Computed values

Crystal  Symmetry  Method  Result
triclinic Cu5Mn2O10  P-1, No. 2  r2SCAN+U shifted to the HSE06 gap  refractive index at long wavelengths 2.49; electronic permittivity 6.18; refractive index at 589 nm 2.74; birefringence at long wavelengths 0.323; birefringence at 589 nm 0.421; Abbe number 5.8
tetragonal K2HgTiS4  I-4, No. 82  r2SCAN+rVV10 shifted to the HSE06 gap  refractive index at long wavelengths 2.33; electronic permittivity 5.41; refractive index at 589 nm 2.76; birefringence at long wavelengths 0.164; birefringence at 589 nm 0.241; onset of direct absorption at 1 per μm 2.07 eV